First-principles data

Crystal, Space group, Case, Functional, Result
MgCu, P4/mmm, -, r2SCAN, ρ 4.808 g/cm3; average nearest-neighbour interatomic distance 2.701 angstrom; a-axis length 3.101 angstrom; c-axis length 3.156 angstrom; average distance from the Cu site to its 11 nearest neighbors 2.810 angstrom
SrHfN2, "P4/nmm, #129", on the lattice of SrTiN2, HSE06, calculated E_g (direct) 2.283 eV
Be2CdSe2Te, "Cmc2_1, #36", -, PBEsol, average volume per atom 21.5 Å3/atom
InAlPAs, "P3m1, #156", +3% shear strain between [1-100] and [0001], HSE06, calculated E_g (direct) 1.689 eV